Simulation summary

r2SCAN+rVV10 shifted to the HSE06 gap run on Rb₂SnTe₂Se [P1̄, no. 2] finished: refractive index extrapolated to infinite wavelength = 2.22, clamped-ion dielectric permittivity ε(∞) = 4.94, real refractive index (589 nm) = 2.45, zero-frequency electronic birefringence Δn(0) = 0.272, birefringence at 589 nm = 0.393, lowest photon energy with direct absorption coefficient α_dir ≥ 1 μm⁻¹ = 2.45 eV
r2SCAN+U+rVV10 shifted to the HSE06 gap run on Fe₇Sb₁₀O₁₈Br₈ [P1̄, no. 2] finished: refractive index extrapolated to infinite wavelength = 2.14, clamped-ion dielectric permittivity ε(∞) = 4.58, real refractive index (589 nm) = 2.23, zero-frequency electronic birefringence Δn(0) = 0.108, birefringence at 589 nm = 0.137, lowest photon energy with direct absorption coefficient α_dir ≥ 1 μm⁻¹ = 3.37 eV